Formula & Case & Theory & Remark & Total electron-impact ionization cross section at 10 eV [Å²] & Total electron-impact ionization cross section at 12 eV [Å²] & Total electron-impact ionization cross section at 15 eV [Å²] & Total electron-impact ionization cross section at 20 eV [Å²] & Total electron-impact ionization cross section at 30 eV [Å²] & Total electron-impact ionization cross section at 50 eV [Å²] \\
\hline
gaseous GeMe2(NH2)2 & name: diaminodimethylgermane & binary-encounter-Bethe (BEB) theory on G0W0 levels//ωB97X-D3(BJ) & not checked against measurements & 0.118 & 0.729 & 2.33 & 5.94 & 11.0 & 15.0 \\
gaseous Al(OiPr)2 & name: diisopropoxoaluminium & binary-encounter-Bethe (BEB) theory on G0W0 levels//ωB97X-D3(BJ) & not checked against measurements & 0.253 & 0.986 & 3.21 & 8.54 & 16.3 & 22.7 \\
gaseous MoMeF & name: fluoro(methyl)molybdenum & binary-encounter-Bethe (BEB) theory on G0W0 levels//ωB97X-D3(BJ) & not checked against measurements & 0.390 & 1.13 & 2.36 & 4.67 & 7.62 & 9.92 \\
gaseous ZnCl(acac) & name: (acetylacetonato)chlorozinc & binary-encounter-Bethe (BEB) theory on G0W0 levels//ωB97X-D3(BJ) & not checked against measurements & 0.0715 & 0.684 & 2.51 & 6.59 & 12.9 & 18.7 \\
gaseous In(OSiH3) & name: (siloxo)indium & binary-encounter-Bethe (BEB) theory on G0W0 levels//ωB97X-D3(BJ) & not checked against measurements & 0.0259 & 0.651 & 2.09 & 4.45 & 7.52 & 10.1 \\
gaseous isoprene & name: 2-methyl-1,3-butadiene & binary-encounter-Bethe (BEB) theory on G0W0 levels//ωB97X-D3(BJ) & not checked against measurements & 0.180 & 0.625 & 1.89 & 4.80 & 9.14 & 12.6 \\
gaseous WCl3 & name: tungsten trichloride & binary-encounter-Bethe (BEB) theory on G0W0 levels//ωB97X-D3(BJ) & not checked against measurements & 0.246 & 0.695 & 2.70 & 6.66 & 11.5 & 15.1 \\
gaseous SeCl(SH) & name: chloro(sulfanyl)selenium & binary-encounter-Bethe (BEB) theory on G0W0 levels//ωB97X-D3(BJ) & not checked against measurements & 0.126 & 0.818 & 2.59 & 5.61 & 9.35 & 11.9 \\